Relaxed structures from a DFT study of an O vacancy near the interface of orthorhombic HfO2(100) on amorphous SiO2

They can include metastable forms and reference structures, such as a clean host or a free molecule. Learned potentials proposed many of the starting structures, and made any amorphous part.

A periodic cell (Hf100O347Si74, charge +1, net moment 1 μB), relaxed in HSE06:
521
Lattice="11.312 11.2991 0 -11.2096 11.2991 0 0 0 25.829" pbc="T T T"
O -1.614 7.984 0.027
O -0.098 10.226 0.04
O -1.561 19.266 0.003
O -0.008 21.508 0.005
O 2.874 6.013 0.145
O -6.319 7.639 0.222
O 4.937 7.648 0.22
O -4.529 12.367 0.169
O 6.77 12.383 0.15
O -1.947 13.167 0.221
O 2.929 17.312 0.16
O 0.351 6.783 0.319
O -4.017 8.845 0.261
O 7.245 8.846 0.271
O 9.338 13.209 0.278
O 0.396 18.061 0.314
O -8.782 10.931 0.401
O 2.445 10.919 0.373
O -6.338 15.457 0.422
O 4.933 15.454 0.411
Hf -2.181 4.124 0.946
Hf 2.449 13.134 0.948
Hf -2.137 15.416 0.944
Hf 1.092 4.981 0.972
Hf -8.816 13.147 0.961
Hf 1.145 16.258 0.965
Hf -7.708 9.288 1.1
Hf 3.548 9.299 1.082
Hf -0.009 8.582 1.201
Hf 0.046 19.869 1.181
Hf 4.614 5.886 1.291
Hf -4.455 10.667 1.285
Hf 6.81 10.689 1.257
Hf 5.933 14.096 1.348
Hf 4.671 17.168 1.297
Hf -3.065 7.382 1.409
Hf -0.79 11.911 1.43
Hf 10.478 11.908 1.42
Hf -5.354 14.098 1.373
Hf -3.012 18.677 1.401
O 8.765 10.711 1.736
O -0.391 3.705 1.839
O -2.504 10.718 1.753
O -7 12.915 1.804
O 4.274 12.912 1.785
O -0.352 14.986 1.833
O -4.707 6.2 1.884
O 1.859 8.434 1.891
O -4.657 17.491 1.877
O 1.906 19.724 1.889
O 0.942 1.093 2.437
O 2.01 3.392 2.437
O -5.965 10.047 2.398
O 5.313 10.054 2.39
O 0.991 12.39 2.445
O -3.549 14.617 2.402
O 7.721 14.626 2.412
O 2.055 14.69 2.432
O -1.321 19.202 2.547
O -2.405 5.595 2.57
O 3.193 5.565 2.644
O -7.112 7.868 2.646
O -1.377 7.91 2.563
O 4.153 7.874 2.639
O -2.354 16.885 2.565
O 3.245 16.859 2.647
O -0.269 10.199 2.67
O -4.758 12.306 2.731
O 6.514 12.314 2.717
O -0.211 21.49 2.655
O 0.715 6.127 2.934
O 0.766 17.415 2.936
O 7.483 8.644 2.981
O -3.79 8.672 2.969
O -8.247 10.678 3.026
O 3.018 10.687 3.01
O -5.923 15.308 3.031
O 5.34 15.315 3.017
O -1.491 1.622 3.095
O -1.452 12.929 3.095
Hf 0.254 2.838 3.607
Hf -4.227 5.096 3.64
Hf 2.418 7.301 3.61
Hf -6.626 11.808 3.611
Hf 4.645 11.811 3.594
Hf 0.307 14.136 3.606
Hf -4.178 16.398 3.64
Hf 2.463 18.59 3.61
Hf -2.019 9.664 3.714
Hf 9.243 9.659 3.702
Hf 3.414 4.062 4.015
Hf -0.997 6.281 4.016
Hf -5.629 8.553 3.965
Hf 5.637 8.558 3.956
Hf -10.003 10.833 3.975
Hf 1.264 10.837 3.973
Hf -3.295 13.106 4.016
Hf 7.973 13.106 4.01
Hf 3.469 15.355 4.009
Hf -0.946 17.577 4.012
O -0.959 4.225 4.514
O -5.451 6.503 4.48
O 5.806 6.502 4.476
O 1.249 8.753 4.496
O -3.188 11.063 4.53
O 8.074 11.057 4.519
O -7.721 13.271 4.465
O 3.541 13.266 4.456
O -0.908 15.524 4.514
O 1.299 20.049 4.496
O 0.513 1.284 5.008
O -1.732 8.077 5.046
O -6.212 10.315 5.015
O 5.049 10.317 5.006
O 0.56 12.584 5.008
O -3.937 14.857 5.042
O 7.326 14.855 5.043
O -1.678 19.375 5.041
O 2.741 5.806 5.105
O 2.792 17.101 5.105
O 1.668 3.538 5.21
O -2.823 5.806 5.196
O -7.334 8.05 5.24
O 3.929 8.052 5.235
O -0.584 10.339 5.245
O 1.721 14.835 5.207
O -2.774 17.106 5.194
O -0.533 21.638 5.24
O -5.054 12.595 5.309
O 6.212 12.594 5.301
O 0.176 6.514 5.717
O -4.335 8.795 5.671
O 6.923 8.793 5.672
O -8.801 11.049 5.709
O 2.46 11.049 5.706
O -2.081 13.325 5.745
O 9.184 13.323 5.742
O -6.555 15.553 5.715
O 4.708 15.55 5.71
O 0.226 17.812 5.715
Hf -2.194 4.07 6.278
Hf 4.553 6.323 6.264
Hf 0.073 8.599 6.254
Hf -4.438 10.852 6.269
Hf 6.825 10.851 6.261
Hf -8.918 13.093 6.264
Hf 2.344 13.092 6.26
Hf -2.144 15.371 6.278
Hf 4.603 17.619 6.265
Hf 0.122 19.897 6.252
Hf 1.355 5.114 6.649
Hf -3.179 7.398 6.583
Hf -7.628 9.639 6.603
Hf 3.636 9.64 6.598
Hf -0.892 11.928 6.597
Hf 10.369 11.927 6.597
Hf 5.882 14.166 6.647
Hf 1.405 16.41 6.646
Hf -3.127 18.699 6.582
Hf -5.382 14.168 6.653
O -4.866 6.207 7.104
O 1.912 8.525 7.126
O -4.814 17.509 7.105
O 1.96 19.823 7.126
O -0.367 3.963 7.16
O -2.623 10.791 7.162
O 8.639 10.789 7.158
O -7.101 13.038 7.181
O 4.16 13.038 7.176
O -0.317 15.26 7.159
O 0.825 1.135 7.575
O -1.4 7.93 7.624
O -5.871 10.203 7.635
O 5.391 10.205 7.627
O 0.877 12.433 7.573
O -1.349 19.23 7.624
O 3.142 5.644 7.675
O -3.606 14.728 7.698
O 7.656 14.725 7.695
O 3.191 16.94 7.673
O -2.519 5.664 7.812
O -7.002 7.944 7.837
O 4.261 7.946 7.838
O -0.266 10.173 7.794
O -2.467 16.965 7.813
O -0.215 21.473 7.796
O 1.982 3.379 7.909
O -4.715 12.454 7.945
O 6.547 12.455 7.941
O 2.031 14.676 7.907
O 0.766 6.241 8.334
O -3.764 8.531 8.319
O 7.499 8.531 8.321
O 0.815 17.539 8.333
O -1.522 1.739 8.408
O -8.194 10.779 8.359
O 3.068 10.779 8.357
O -1.472 13.04 8.41
O -5.973 15.242 8.414
O 5.286 15.239 8.409
Hf 0.182 2.87 8.923
Hf -4.343 5.192 8.886
Hf 2.499 7.399 8.859
Hf -2.07 9.698 8.855
Hf 9.191 9.699 8.857
Hf -6.49 11.936 8.933
Hf 4.773 11.935 8.928
Hf 0.232 14.169 8.922
Hf -4.292 16.497 8.889
Hf 2.546 18.697 8.856
Hf -10.042 10.78 9.132
Hf 1.22 10.777 9.128
Hf -1.092 6.391 9.162
Hf -1.042 17.694 9.165
Hf 3.412 4.021 9.334
Hf -5.583 8.668 9.273
Hf 5.68 8.668 9.275
Hf -3.312 13.216 9.327
Hf 7.951 13.211 9.325
Hf 3.463 15.315 9.33
O 1.209 8.727 9.641
O 1.261 20.029 9.644
O -5.585 6.574 9.67
O 5.673 6.575 9.676
O -0.987 4.327 9.808
O -0.935 15.629 9.809
O -3.016 11.218 9.943
O 8.242 11.213 9.94
O 3.57 13.246 9.972
O -7.69 13.252 9.971
O 0.634 1.218 10.084
O 0.684 12.514 10.08
O 2.723 5.816 10.238
O -1.702 8.133 10.209
O -6.117 10.432 10.225
O 5.153 10.434 10.216
O 2.772 17.109 10.233
O -1.647 19.436 10.214
O -0.596 10.337 10.324
O -0.542 21.639 10.333
O -2.883 5.946 10.369
O -3.938 15.002 10.386
O 7.324 14.994 10.378
O -2.831 17.251 10.374
O -7.392 8.165 10.508
O 3.869 8.172 10.521
O 1.598 3.531 10.597
O 6.212 12.746 10.591
O -5.05 12.751 10.591
O 1.648 14.825 10.597
O -4.289 8.92 10.941
O 6.973 8.916 10.944
O 0 6.54 10.993
O -6.578 15.592 11.037
O 4.684 15.587 11.03
O 0.054 17.839 10.997
O -2.151 2.197 11.127
O -9 10.814 11.099
O 2.248 10.804 11.099
O -2.104 13.501 11.128
Hf 4.442 6.386 11.423
Hf 0.119 8.632 11.407
Hf 4.493 17.677 11.412
Hf 0.174 19.932 11.415
Hf -2.255 4.254 11.465
Hf -9.043 12.846 11.485
Hf 2.212 12.84 11.485
Hf -2.202 15.561 11.469
Hf -4.554 10.926 11.637
Hf 6.705 10.919 11.639
Hf -1.272 11.706 11.641
Hf 9.996 11.707 11.653
Hf 1.23 5.257 11.83
Hf -3.062 7.528 11.812
Hf 1.282 16.55 11.829
Hf -3.005 18.835 11.822
O -4.903 6.335 12.132
Hf -5.315 14.345 12.078
Hf 5.934 14.328 12.072
O -4.849 17.641 12.142
O 1.801 8.207 12.289
Hf -7.922 9.463 12.284
Hf 3.317 9.468 12.31
O 1.864 19.509 12.28
O -0.446 3.979 12.488
O -0.396 15.278 12.487
O 0.286 1.481 12.587
O -2.828 11.047 12.562
O 8.435 11.044 12.56
O 0.327 12.773 12.579
O 3 5.802 12.811
O 3.06 17.083 12.805
O -1.395 8.152 12.851
O -0.305 10.283 12.892
O -7.748 12.309 12.939
O 3.501 12.273 12.932
O -1.337 19.458 12.866
O -0.246 21.588 12.907
O -2.508 5.778 12.955
O 5.159 10.341 13.043
O -6.096 10.359 13.045
O -2.445 17.087 12.96
O -6.658 7.716 13.133
O 6.118 12.548 13.094
O -5.131 12.565 13.093
O 1.903 3.278 13.23
O 4.6 7.712 13.155
O 1.941 14.559 13.236
O -3.75 15.092 13.198
O 7.495 15.079 13.181
Si 0.291 2.871 13.384
Si 0.328 14.16 13.382
Si -5.18 7.199 13.543
O -3.99 8.235 13.521
O 7.275 8.243 13.527
Si 6.085 7.205 13.554
O -6.666 14.72 13.561
O 4.577 14.686 13.552
Si -6.428 11.813 13.743
Si 4.823 11.793 13.745
O 0.796 5.832 13.753
O 0.857 17.124 13.753
Si -0.959 9.258 13.975
Si -0.887 20.556 13.995
Si -3.478 5.125 14.102
Si -3.405 16.44 14.117
O -8.526 9.835 14.163
O 2.701 9.838 14.189
Si 3.166 3.516 14.348
Si 2.268 6.119 14.3
Si 2.335 17.395 14.295
Si 3.208 14.781 14.355
O -4.808 5.977 14.584
O -4.741 17.285 14.596
O 0.292 8.716 14.823
O -0.229 13.969 14.836
O 0.382 20.011 14.817
O -0.227 2.686 14.851
O 2.891 4.885 15.149
O -2.104 9.596 15.067
O 9.2 9.595 15.112
O 2.943 16.156 15.148
O 2.512 7.424 15.196
Si 1.861 8.912 15.19
O 2.602 18.707 15.172
Si 1.957 20.197 15.161
O -2.602 4.942 15.443
O 4.787 11.936 15.373
O -6.443 11.978 15.375
O 2.888 13.619 15.442
O -8.344 13.66 15.451
O -2.525 16.284 15.463
O 0.394 11.58 15.948
O -10.771 11.604 15.969
Si -0.189 1.769 16.173
Si -0.182 13.062 16.166
Si -7.095 13.141 16.321
Si 4.12 13.083 16.334
O -1.814 7.329 16.378
O -1.688 18.65 16.429
Si -2.121 8.914 16.544
O 5.081 14.394 16.502
O -6.138 14.459 16.491
O -1.729 12.872 16.598
O 9.573 12.85 16.563
Si -1.985 20.239 16.605
Si -1.894 5.745 16.664
O -9.425 9.504 16.687
O 1.745 9.517 16.718
Si -1.797 17.066 16.69
O -0.488 5.014 16.996
O -0.404 16.307 17.015
Si 0.492 10.454 17.133
Si 0.663 21.759 17.131
O 0.577 2.646 17.295
O -3.569 9.104 17.311
O 0.622 13.928 17.267
O 7.52 14.289 17.276
O -3.718 14.375 17.328
O 7.811 9.134 17.424
O -0.917 9.648 17.365
O -0.751 20.975 17.379
Si 6.067 14.802 17.709
Si -5.173 14.927 17.693
O -7.513 12.723 17.849
O 3.687 12.66 17.847
Si 8.75 13.428 17.817
Si -2.51 13.481 17.859
Si -0.219 3.823 18.071
O -2.66 5.545 18.057
Si -0.121 15.111 18.08
O 6.118 16.374 18.108
O -5.099 16.502 18.076
O -2.558 16.861 18.091
O -10.329 11.294 18.49
O 0.712 11.336 18.483
O -1.559 3.096 18.65
O 8.197 12.188 18.672
O -3.121 12.264 18.723
O -1.466 14.4 18.692
Si -4.247 8.848 18.777
Si -3.963 5.749 18.945
Si 7.148 8.906 18.908
O 5.598 13.976 19.012
O -5.68 14.153 19.019
Si -3.86 17.108 18.965
O -5.846 9.053 19.129
O -4.059 7.323 19.189
O 5.544 9.088 19.212
O 0.628 4.359 19.308
O 7.344 7.364 19.308
Si 4.27 13.112 19.31
Si -6.967 13.241 19.291
O 0.768 15.626 19.297
O 1.285 6.92 19.659
O 1.375 18.19 19.673
O -3.469 9.842 19.788
O 7.948 9.889 19.915
O 0.595 9.384 20.048
Si -10.846 10.935 19.974
Si 0.289 10.945 19.989
Si -2.816 11.288 19.951
Si 8.576 11.37 20.002
O 0.601 20.645 20.046
O 4.698 11.8 20.122
O -6.404 11.947 20.102
O 10.159 11.343 20.206
Si 1.09 5.469 20.345
O -1.269 11.203 20.27
Si 1.249 16.722 20.346
O -3.799 5.059 20.387
O 3.126 8.711 20.388
O -8.181 8.754 20.441
O -7.934 13.979 20.369
O 3.34 13.953 20.357
O -3.772 16.311 20.375
Si 1.583 8.242 20.549
Si -6.574 8.752 20.56
Si 4.73 8.797 20.606
Si 1.596 19.519 20.565
O 2.711 16.39 20.905
O 2.521 5.091 20.954
O -9.961 11.673 21.103
O 1.05 11.795 21.109
O -6.228 15.776 21.107
O 5.147 15.627 21.185
O -6.065 7.436 21.331
O 5.229 7.44 21.339
O -3.521 11.974 21.253
O 8.004 12.172 21.25
Si 3.509 3.941 21.408
Si 3.633 15.184 21.404
O 0.1 5.59 21.621
O -6.135 9.928 21.637
Si -6.493 11.463 21.613
Si -4.729 15.941 21.609
O 0.256 16.807 21.628
O 5.08 9.92 21.724
Si 4.722 11.483 21.712
Si 6.644 15.91 21.668
O 1.088 7.959 22.069
O -4.25 14.467 22.144
O 1.104 19.231 22.079
O 7.306 14.567 22.242
O 3.301 11.728 22.374
O -7.756 11.874 22.443
Si -4.054 12.927 22.369
Si 7.282 12.973 22.408
Si 1.734 11.98 22.547
O 5.774 12.411 22.509
Si -9.394 11.981 22.565
O -4.759 5.769 22.802
Si 0.439 6.655 22.804
O -4.737 17.024 22.803
Si 0.506 17.9 22.807
Si -5.795 7.01 22.879
Si 5.468 7.011 22.882
O 3.419 3.675 23.008
O 3.432 14.957 23
O 1.455 2.15 23.12
O 1.439 13.453 23.144
O 4.083 6.69 23.625
O 1.205 10.899 23.642
O 4.138 17.985 23.629
O -0.905 6.803 23.675
O -5.098 8.224 23.721
O 6.2 8.183 23.743
O -9.878 10.887 23.652
O -3.316 12.655 23.749
O -0.856 18.032 23.655
O 1.61 6.22 23.814
O 8.126 12.696 23.764
O 1.673 17.512 23.833
Si 2.545 2.878 24.134
Si 2.57 14.153 24.118
Si 2.814 6.957 24.634
Si 2.876 18.252 24.647
O 3.363 13.038 24.948
O -7.859 13.069 24.96
O 2.656 8.48 25.137
O 2.713 19.779 25.142
Si -5.392 8.673 25.231
Si 5.877 8.674 25.231
Si -10.068 11.058 25.238
Si 1.139 11.07 25.232
Si -1.061 17.722 25.249
Si -1.11 6.447 25.258
Si -3.353 13.207 25.273
Si 7.962 13.223 25.254
O 1.875 3.584 25.479
O -0.618 4.804 25.511
O 1.933 14.877 25.481
O -0.574 16.079 25.508
O -6.057 10.098 25.611
O 5.209 10.1 25.605
O -3.805 14.712 25.592
O 7.476 14.721 25.609
O 0.608 1.222 25.733
O -2.657 5.897 25.801
O 0.635 12.534 25.755
O -2.609 17.18 25.798
